Computed values

| compound | space group | functional | remark | ΔH_mix relative to CaLaCoCu (Amm2) and LiLaCoCu (Amm2) [meV/atom] |
|---|---|---|---|---|
| LiCa2La3Co3Cu3 | C2, No. 5 | DFT (LDA) | doubtful: it includes the strain energy of another functional's geometry | 13.21 |